DFT results

We ran r²SCAN+rVV10 on triclinic Au₂SnF₈ (P1̄) (remark: without LO-TO splitting) and found that its ω_max(Γ) is 650 cm-1.
When Dy(SeO3)Cl (Pnma) is calculated with DFT-r2SCAN (remark: without LO-TO splitting), the ω_max(Γ) is 878 cm-1.
We ran DFT-r2SCAN on Sr2LaIrO6 (P21/c) (remark: has imaginary modes; without LO-TO splitting) and found that its ω_max(Γ) is 721 cm-1.
We ran r²SCAN+U on cubic HfVF₆ (Fm3̄m) (remark: has imaginary modes; without LO-TO splitting) and found that its ω_max(Γ) is 659 cm-1.